DFT results

4H-SiC (P63mc) with Bi on 1.56% of the C sites (7.6×10²⁰ cm⁻³), periodic array of neutral dopants, site beside 4 Si (hexagonal), at the undoped r2SCAN lattice, site symmetry 3m, no spin-orbit coupling by TASK on r²SCAN geometries (remark: not checked against measurements; another form is close in energy, and other methods may prefer it) → shift of the lowest split CBM level upon doping -0.512 eV, spectral weight of the lowest level of the split conduction band edge 22 %, conduction band edge shift ΔE_c on doping (second-lowest split level) -0.077 eV, spectral weight of the second-lowest sublevel of the split CBM 9 %, energy change from undoped to doped crystal for the third-lowest sublevel of the conduction band minimum 0.028 eV, spectral weight of the third-lowest level into which the conduction band edge splits 65 %
Pb-doped InAs (F-43m, 2.8×10²⁰ cm⁻³, 1.56% of In sites substituted), ordered doping with neutral centers, lattice parameters constrained to undoped r2SCAN+rVV10 values, excluding spin-orbit coupling by DFT-r2SCAN (remark: not checked against measurements; its carriers are neither clearly free nor bound) → shift of the lowest split CBM level upon doping -0.085 eV, spectral weight of the lowest level of the split conduction band edge 92 %, conduction band edge shift ΔE_c on doping (second-lowest split level) 0.572 eV, spectral weight of the second-lowest sublevel of the split CBM 7 %
MgZnO2 (Pmc21) with 12.5% of the Zn sites occupied by W (2.6×10²¹ cm⁻³), ordered alloy host, neutral dopants in a periodic supercell, lattice fixed at undoped r2SCAN values, C_s site, without spin-orbit coupling by LAK on r²SCAN geometries (remark: not checked against measurements; the host is distorted throughout the cell; another form is close in energy, and other methods may prefer it; the conduction band edge is ill-defined) → lowest majority-spin CBM sublevel shift (doped minus undoped) -1.679 eV, percentage spectral weight in the lowest-lying majority-spin level of the split conduction band bottom 32 %, energy shift upon doping of the second-lowest majority-spin level of the split conduction band minimum -0.392 eV, majority-spin spectral weight of the second-lowest split conduction-band-edge level 7 %, third-lowest conduction band edge sublevel shift on doping (majority spin) 1.433 eV, third-lowest split CB-edge level spectral weight, majority spin 45 %
ZnO in the P63mc structure containing 5.9×10²⁰ lead impurities per cubic centimeter on 1.39% of the zinc lattice positions, periodic neutral impurities, r2SCAN lattice of the undoped host, spin-orbit coupling neglected by LAK on r²SCAN geometries (remark: not checked against measurements; the conduction band edge is ill-defined) → shift of the lowest split CBM level upon doping -1.042 eV, spectral weight of the lowest level of the split conduction band edge 25 %, conduction band edge shift ΔE_c on doping (second-lowest split level) 0.268 eV, spectral weight of the second-lowest sublevel of the split CBM 74 %
chlorine-doped 2H-MoSe2 (P63/mmc) at a doping level of 3.2×10²⁰ atoms/cm³ (1% Se-site substitution), bulk layered, fixed cell of the undoped crystal (r2SCAN+rVV10), periodic neutral dopants, 3m site, SOC excluded by TASK on r²SCAN+rVV10 geometries (remark: not checked against measurements; another form is close in energy, and other methods may prefer it; its carriers are neither clearly free nor bound; the conduction band edge is ill-defined) → lowest majority-spin CBM sublevel shift (doped minus undoped) -0.112 eV, percentage spectral weight in the lowest-lying majority-spin level of the split conduction band bottom 38 %, energy shift upon doping of the second-lowest majority-spin level of the split conduction band minimum 0.007 eV, majority-spin spectral weight of the second-lowest split conduction-band-edge level 48 %, third-lowest conduction band edge sublevel shift on doping (majority spin) 0.105 eV, third-lowest split CB-edge level spectral weight, majority spin 11 %
substitutionally Te-doped InAlP2 (P-4m2, 6.25% of P sites, 1.4×10²¹ cm⁻³), ordered alloy, periodically repeated neutral dopants, lattice constants fixed at the undoped r2SCAN values, no SOC by TASK on r²SCAN geometries (remark: not checked against measurements; the conduction band edge is ill-defined) → shift of the lowest split CBM level upon doping -0.495 eV, spectral weight of the lowest level of the split conduction band edge 40 %, conduction band edge shift ΔE_c on doping (second-lowest split level) 0.064 eV, spectral weight of the second-lowest sublevel of the split CBM 49 %, energy change from undoped to doped crystal for the third-lowest sublevel of the conduction band minimum 0.280 eV, spectral weight of the third-lowest level into which the conduction band edge splits 9 %
4H-SiC (P63mc) with Mg on 6.25% of the C sites (3.0×10²¹ cm⁻³), periodic array of neutral dopants, site beside 4 Si (quasi-cubic), at the undoped r2SCAN lattice, site symmetry 1, no spin-orbit coupling by LAK on r²SCAN geometries (remark: not checked against measurements; the structure may be peculiar to so small a cell; another form is close in energy, and other methods may prefer it; the conduction band edge is ill-defined) → shift of the lowest split CBM level upon doping -0.799 eV, spectral weight of the lowest level of the split conduction band edge 7 %, conduction band edge shift ΔE_c on doping (second-lowest split level) -0.173 eV, spectral weight of the second-lowest sublevel of the split CBM 23 %, energy change from undoped to doped crystal for the third-lowest sublevel of the conduction band minimum -0.083 eV, spectral weight of the third-lowest level into which the conduction band edge splits 13 %
Ge:Zn (Fd-3m, [Zn] = 3.4×10²⁰ cm⁻³, 0.781% of Ge sites), periodic charge-neutral doping, pristine r2SCAN lattice constants, SOC not included, using the L-valley conduction band edge by TASK on r²SCAN geometries (remark: not checked against measurements) → shift of the lowest split CBM level upon doping 0.034 eV, spectral weight of the lowest level of the split conduction band edge 74 %, conduction band edge shift ΔE_c on doping (second-lowest split level) 0.095 eV, spectral weight of the second-lowest sublevel of the split CBM 20 %
MgZnO2 (Pmc21) with 6.25% of the Mg sites occupied by Sn (1.3×10²¹ cm⁻³), ordered alloy, periodically repeated neutral dopants, lattice constants fixed at the undoped r2SCAN values, no SOC by LAK on r²SCAN geometries (remark: not checked against measurements; the conduction band edge is ill-defined) → shift of the lowest split CBM level upon doping -1.487 eV, spectral weight of the lowest level of the split conduction band edge 32 %, conduction band edge shift ΔE_c on doping (second-lowest split level) 0.548 eV, spectral weight of the second-lowest sublevel of the split CBM 65 %
fluorine-doped 2H-MoS2 (P63/mmc) at a doping level of 7.7×10²⁰ atoms/cm³ (2.08% S-site substitution), no SOC, bulk layered, periodic neutral dopants at the undoped r2SCAN+rVV10 lattice constants, m site by TASK on r²SCAN+rVV10 geometries (remark: not checked against measurements; another form is close in energy, and other methods may prefer it) → lowest majority-spin CBM sublevel shift (doped minus undoped) -0.151 eV, percentage spectral weight in the lowest-lying majority-spin level of the split conduction band bottom 8 %, energy shift upon doping of the second-lowest majority-spin level of the split conduction band minimum -0.004 eV, majority-spin spectral weight of the second-lowest split conduction-band-edge level 73 %, third-lowest conduction band edge sublevel shift on doping (majority spin) 0.139 eV, third-lowest split CB-edge level spectral weight, majority spin 9 %
C-doped AlSb (F-43m, 5.4×10²⁰ cm⁻³, 3.12% of Al sites substituted), ordered doping with neutral centers, lattice parameters constrained to undoped r2SCAN+rVV10 values, excluding spin-orbit coupling by HSE06 on r²SCAN geometries (remark: not checked against measurements) → lowest majority-spin CBM sublevel shift (doped minus undoped) -0.028 eV, percentage spectral weight in the lowest-lying majority-spin level of the split conduction band bottom 78 %, energy shift upon doping of the second-lowest majority-spin level of the split conduction band minimum 0.163 eV, majority-spin spectral weight of the second-lowest split conduction-band-edge level 15 %
Ce-doped cubic SrTiO3 (Pm-3m) with 12.5% of the Ti sites substituted (2.1×10²¹ cm⁻³), periodic neutral impurities, r2SCAN lattice of the undoped host, spin-orbit coupling neglected by DFT-r2SCAN (remark: not checked against measurements; forms that distort the whole host were lower) → shift of the lowest split CBM level upon doping 0.068 eV, spectral weight of the lowest level of the split conduction band edge 64 %, conduction band edge shift ΔE_c on doping (second-lowest split level) 0.698 eV, spectral weight of the second-lowest sublevel of the split CBM 31 %
silicon-doped 2H-MoSe2 (P63/mmc) at a doping level of 6.7×10²⁰ atoms/cm³ (2.08% Se-site substitution), ordered uncharged dopants in a bulk layered crystal, r2SCAN+rVV10-optimized lattice of the undoped material, spin-orbit effects ignored by LAK on r²SCAN+rVV10 geometries (remark: not checked against measurements) → shift of the lowest split CBM level upon doping -0.046 eV, spectral weight of the lowest level of the split conduction band edge 36 %, conduction band edge shift ΔE_c on doping (second-lowest split level) 0.039 eV, spectral weight of the second-lowest sublevel of the split CBM 50 %
Pb-substituted 4H-SiC (P63mc, 2.78% of C atoms replaced, dopant density 1.3×10²¹ cm⁻³), ordered array of neutral impurities on hexagonal (h) sites, 4 nearest-neighbor Si, pure host's r2SCAN lattice, local symmetry 3m, spin-orbit coupling neglected by LAK on r²SCAN geometries (remark: not checked against measurements; another form is close in energy, and other methods may prefer it) → shift of the lowest split CBM level upon doping -0.157 eV, spectral weight of the lowest level of the split conduction band edge 69 %, conduction band edge shift ΔE_c on doping (second-lowest split level) 0.053 eV, spectral weight of the second-lowest sublevel of the split CBM 19 %
Zr-doped cubic SrTiO3 (Pm-3m) with 12.5% of the Ti sites substituted (2.1×10²¹ cm⁻³), periodic neutral impurities, r2SCAN lattice of the undoped host, spin-orbit coupling neglected by TASK on r²SCAN geometries (remark: not checked against measurements; forms that distort the whole host were lower) → shift of the lowest split CBM level upon doping 0.062 eV, spectral weight of the lowest level of the split conduction band edge 70 %, conduction band edge shift ΔE_c on doping (second-lowest split level) 0.433 eV, spectral weight of the second-lowest sublevel of the split CBM 27 %
Sc-doped GaSb (F-43m, 5.5×10²⁰ cm⁻³, 3.12% of Ga sites substituted), ordered doping with neutral centers, lattice parameters constrained to undoped r2SCAN+rVV10 values, excluding spin-orbit coupling by LAK on r²SCAN geometries (remark: not checked against measurements) → shift of the lowest split CBM level upon doping 0.016 eV, spectral weight of the lowest level of the split conduction band edge 81 %, conduction band edge shift ΔE_c on doping (second-lowest split level) 0.314 eV, spectral weight of the second-lowest sublevel of the split CBM 8 %
O-doped SiGe (F-43m, 3.7×10²⁰ cm⁻³, 1.56% of Ge sites substituted), ordered alloy, periodic array of neutral dopants, at the undoped r2SCAN lattice, site symmetry mm2, no spin-orbit coupling by TASK on r²SCAN geometries (remark: not checked against measurements) → shift of the lowest split CBM level upon doping -0.040 eV, spectral weight of the lowest level of the split conduction band edge 83 %, conduction band edge shift ΔE_c on doping (second-lowest split level) 0.086 eV, spectral weight of the second-lowest sublevel of the split CBM 8 %
Be-substituted 3C-SiC (F-43m, 1.56% of the Si sublattice, dopant concentration 7.6×10²⁰ cm⁻³), periodic dopant array, charge state q = 0, cell fixed to the undoped r2SCAN lattice, local symmetry 3m, no SOC by TASK on r²SCAN geometries (remark: not checked against measurements; another form is close in energy, and other methods may prefer it; its carriers are neither clearly free nor bound) → shift due to doping of the lowest-lying minority-spin state of the split conduction band minimum (CBM) 0.048 eV, spectral weight of the lowest minority-spin CBM-derived level 33 %, energy of the second-lowest minority-spin CBM-derived level relative to the undoped CBM 0.090 eV, spectral weight of the second-lowest CBM-derived level (minority spin) 66 %
Bi-substituted diamond (Fd-3m, Bi/(Bi+C) = 1.56%, Bi content 2.8×10²¹ cm⁻³), periodic neutral impurities, r2SCAN lattice of the undoped host, spin-orbit coupling neglected by DFT-r2SCAN (remark: not checked against measurements; its carriers are neither clearly free nor bound) → shift of the lowest split CBM level upon doping -0.266 eV, spectral weight of the lowest level of the split conduction band edge 40 %, conduction band edge shift ΔE_c on doping (second-lowest split level) -0.158 eV, spectral weight of the second-lowest sublevel of the split CBM 46 %
Se-doped cubic BN (F-43m) with 6.25% of the N sites substituted (5.3×10²¹ cm⁻³), periodic neutral impurities, r2SCAN lattice of the undoped host, spin-orbit coupling neglected by TASK on r²SCAN geometries (remark: not checked against measurements) → shift of the lowest split CBM level upon doping -1.028 eV, spectral weight of the lowest level of the split conduction band edge 31 %, conduction band edge shift ΔE_c on doping (second-lowest split level) -0.192 eV, spectral weight of the second-lowest sublevel of the split CBM 66 %
Ge (Fd-3m) substitutionally doped with 1.4×10²¹ cm⁻³ Cd (3.12 at.%), periodic charge-neutral doping, pristine r2SCAN lattice constants, SOC not included, using the L-valley conduction band edge by LAK on r²SCAN geometries (remark: not checked against measurements) → shift of the lowest split CBM level upon doping 0.073 eV, spectral weight of the lowest level of the split conduction band edge 70 %, conduction band edge shift ΔE_c on doping (second-lowest split level) 0.447 eV, spectral weight of the second-lowest sublevel of the split CBM 14 %
InGaZnO4 (R3m) with Pb on 25% of the Zn sites (3.1×10²¹ cm⁻³), crystal with Ga and Zn in separate layers, periodic array of neutral dopants, at the undoped r2SCAN lattice, site symmetry m, no spin-orbit coupling by TASK on r²SCAN geometries (remark: not checked against measurements; the host is distorted throughout the cell; the conduction band edge is ill-defined) → shift of the lowest split CBM level upon doping -2.008 eV, spectral weight of the lowest level of the split conduction band edge 40 %, conduction band edge shift ΔE_c on doping (second-lowest split level) 0.810 eV, spectral weight of the second-lowest sublevel of the split CBM 57 %
heavily S-doped GaAlAs2 (P-4m2) with 1.56% substitution on the As sublattice (3.4×10²⁰ cm⁻³), ordered alloy, periodically repeated neutral dopants, lattice constants fixed at the undoped r2SCAN values, no SOC by TASK on r²SCAN geometries (remark: not checked against measurements) → shift of the lowest split CBM level upon doping -0.117 eV, spectral weight of the lowest level of the split conduction band edge 39 %, conduction band edge shift ΔE_c on doping (second-lowest split level) -0.030 eV, spectral weight of the second-lowest sublevel of the split CBM 48 %, energy change from undoped to doped crystal for the third-lowest sublevel of the conduction band minimum 0.114 eV, spectral weight of the third-lowest level into which the conduction band edge splits 8 %
MgZnO2 (Pmc21) with Ta on 6.25% of the Mg sites (1.3×10²¹ cm⁻³), ordered alloy, periodic array of neutral dopants, at the undoped r2SCAN lattice, site symmetry 1, no spin-orbit coupling by DFT-r2SCAN (remark: not checked against measurements; another form is close in energy, and other methods may prefer it; the conduction band edge is ill-defined) → shift of the lowest split CBM level upon doping -0.837 eV, spectral weight of the lowest level of the split conduction band edge 47 %, conduction band edge shift ΔE_c on doping (second-lowest split level) 0.535 eV, spectral weight of the second-lowest sublevel of the split CBM 47 %